First-principles data

formula & space group & functional & result \\
\hline
O10RbV4 & C2/m, monoclinic & r²SCAN & volume per atom 13.7 Å^3/atom \\
AgBHg2Se4 & I-4, tetragonal & r2SCAN+rVV10 & formation energy per atom -0.16 eV atom⁻¹ \\